{"formula": "tetragonal hafnium titanium carbide HfTi2C3", "sg": "#139", "xc": "r2SCAN+D3(BJ)+SOC", "electronic density of states near the Fermi level (within about 0.4 eV) [states/eV per atom]": 0.132}
{"formula": "Sc5Si2As", "sg": "Fmmm", "case": "neutral As vacancy, 32-atom cell", "xc": "DFT-HSE06", "electronic density of states near the Fermi level (within about 0.4 eV) [states/eV per atom]": 0.755}